* cubic ordered Na2W0.625Mo0.375O4 (P-43m), lithium in an interstitial position: DFT-r2SCAN Li binding energy (one added atom) -0.29 eV, insertion voltage V_ins (one Li atom added) -0.29 V, relaxation volume Ω_rel of an interstitial lithium atom 9.4 Å³, change in total cell magnetisation on addition of one lithium atom 1 Bohr magnetons